DFT results

| compound | symmetry | case | method | remark | result |
|---|---|---|---|---|---|
| crednerite (CuMnO2) | - | (100) slab, top layer O, then CuMn | r2SCAN+U | - | vertical relaxation of surface oxygen (negative towards the centre of the slab) -0.07 Å |
| Y2Mo4O15 | P21/c | C on O's site, site 4e at 0.26 0.64 0.38 | HSE06 | further charges may be stable | (0/+) thermodynamic transition level above the valence band edge 3.31 eV; donor ionization energy (0/+) 1.49 eV; (2-/0) thermodynamic transition level above the valence band edge 4.12 eV; (2-/0) thermodynamic transition level below the conduction band edge 0.68 eV |
| zinc oxide ZnO | - | complex formed by Li substituting for Zn and S substituting for O (Li_Zn–S_O) | HSE06 | - | (-/+) thermodynamic transition level above the valence band edge 0.94 eV; (-/+) thermodynamic transition level below the conduction band edge 1.59 eV |
| Zn0.514Hg0.486Se | F-43m | chemically disordered alloy | r2SCAN+rVV10 | - | average volume per atom 25.4 Å³ per atom |
| CaCuIn2 | Cmcm | (010) surface, ending in Ca over 2 In | r2SCAN | - | vacuum work function 2.96 eV |
| sodium copper arsenide Na2CuAs | Cmcm | (100) slab, top layer Na, then CuAs | r2SCAN | - | mean of the two principal surface stresses (tension positive) 0.5 N/m |
| Ag2MgGaF7 weberite | - | neutral F vacancy (V_F), 8h site at (0, 0.09, 0.28), F-rich conditions | r2SCAN | - | energy of formation 4.24 eV |
| InGa3N4 | P-43m | Fe on Ga's site | HSE06 | - | (0/+) thermodynamic transition level above the valence band edge 0.06 eV; donor ionization energy (0/+) 2.08 eV |
| Si | - | Ga migration by the vacancy mechanism, diamond-cubic, on Si's site, paired with a vacancy of Si, charge -1, unpaired electrons: 2 | HSE06 | this method missed its lab check | migration energy Em for 3D transport 1.40 eV |
| magnesium zinc selenide MgZnSe2 | Pmc21 | Mg-on-Zn antisite defect (Mg_Zn), in the growth regime where the defect forms most readily | r2SCAN+rVV10 with HSE06 band edges | - | defect formation energy of the 0 charge state for EF at the valence band edge -0.02 eV |
| Cu-Ga-Al compound Cu2GaAl3 | P-4m2 | (100) slab, top layer a half-occupied layer of CuGaAl, then CuAl2 | r2SCAN | - | vacuum work function 4.43 eV |
| calcium aluminum sulfide CaAl4S7 | Pmn21 | S vacancy (V_S), 4b position, fractional coordinates 0.12, 0.31, 0.31, optimal growth conditions for forming the defect | r2SCAN with HSE06 band edges | further charges may be stable | defect formation energy of the +2 charge state for EF at the valence band edge -2.16 eV; defect formation energy of the +1 charge state for EF at the valence band edge -0.15 eV; defect formation energy of the 0 charge state for EF at the valence band edge 1.16 eV; defect formation energy of the -1 charge state for EF at the valence band edge 5.14 eV; defect formation energy of the -2 charge state for EF at the valence band edge 9.18 eV |
| Co(HSeO3)2·2H2O | P21/c | - | r2SCAN+U+rVV10 | - | heat of formation -1.05 eV per atom |
| Np-Co-In compound Np2Co2In | P4/mbm | (100) slab, top layer a half-occupied layer of In, then Co | r2SCAN | - | mean of the two principal surface stresses (tension positive) 0.7 N/m |
| HfO2 | Pca21 | La on Hf's site next to Y on Hf's site | PBE0 | the host may rearrange around La_Hf–Y_Hf(+1) | (0/+) thermodynamic transition level above the valence band edge 0.94 eV |
| gallium arsenide GaAs | - | complex formed by Cu substituting for Ga and Se substituting for As (Cu_Ga–Se_As) | HSE06 | - | total magnetic moment in charge state 0 1 μ_B; total magnetic moment in charge state -1 0 μ_B |